First-principles data

With LAK, we obtain for O interstitial in a Ti3AlC(001)/monoclinic HfO2(001)/Ti3AlC(001) stack (7.6 Å from the electrode's outer plane at interface 1, in the monoclinic HfO2, 7.5×10¹³ per cm²) (remark: one site in one model; the defect moves or rebonds away from this site) a formal charge state of the defect at the electrode's EF of -2 e, a Bader electron transfer from the defect to the electrode of -0.49 and a Bader charge of the O atom of -1.35 e. With RPBE//PBE0-D3(BJ), we obtain for the gas-phase reaction MoH2(EtCp)2 → MoH(EtCp)2 + H (remark: not checked against measurements) a ΔH_rxn at 298 K of 258.1 kJ/mol. With r2SCAN+rVV10, we obtain for SiHCl3 adsorbed on bare α-Al2O3(0001) (coverage 0.73 per nm², intact) (remark: at best metastable, as a reacted form is lower in r2SCAN+rVV10; a bond of the surface opens) an adsorbate charge state from Bader charge analysis (net charge, electron gain negative) of -0.03 e and a change in vacuum level on adsorption of 0.32 eV. Calculations on wurtzite Al0.67Sc0.33N containing 2.08 at.% indium relative to total cations (stress-free, one quasi-random Al31Sc16InN48 cell) with r2SCAN+rVV10 (remark: this method missed its lab check) yield an ion-clamped dielectric constant perpendicular to c of 5.01 and a high-frequency relative permittivity ε∞ along c of 5.26. Calculations on the etch reaction LaF3(s) + pyridine(g) → LaF3(py)(g) (py = pyridine) of LaF3 (bulk) (P-3c1) with RPBE//r2SCAN+rVV10 (remark: only r2SCAN+rVV10 has a lab check's verdict) yield a total reaction energy per atom removed of 1.57 eV. With HSE06 on r2SCAN geometries, we obtain for a Zn atom (bonded to 4 O; 3.47 Å from the defect) at an O vacancy (charge +2; the missing O was bonded to 1 Ga and 2 Zn; nearest metals Zn at 2.4 Å, Zn at 2.5 Å, Ga at 2.7 Å, In at 2.9 Å and Ga at 3.4 Å) in amorphous InGaZnO_x (In/Ga/Zn molar ratio 5/1/3) (remark: such values missed their lab check; a learned potential made the glass) a ⁶⁷Zn NMR quadrupolar coupling parameter C_Q of 33.5 MHz. With PBE0-D3(BJ)/SMD//B3LYP-D4, we obtain for the aqueous-phase reaction of H3PO4 with SiH2(SiH3)-SiH3 (Si cluster model) that breaks the Si-Si bond (3 further explicit waters, etchant at 1 mol/L, direct path with no adduct) (remark: this method missed its lab check; the change with temperature is unreliable) a log10 of the per-bond transition state theory rate in s⁻¹ at 80 °C in 1 M etchant of -8.3 and a log10 of the per-bond transition state theory rate in s⁻¹ at 160 °C in 1 M etchant of -6.2. Calculations on B-doped SiGe (F-43m, 8.7×10²⁰ cm⁻³, 3.7% of Si sites substituted) (ordered alloy, periodic array of neutral dopants, at the undoped r2SCAN lattice, no spin-orbit coupling) with LAK on r2SCAN geometries (remark: not checked against measurements) yield a band velocity at EF normalised to the undoped value after correction for band folding by the dopant array of 1, an unfolded-band spectral weight at kF of 99 %, a B character of the band at the Fermi surface of 2.1 % and a fraction of the band on the replaced host atom prior to doping, at the Fermi surface of 1.5 %.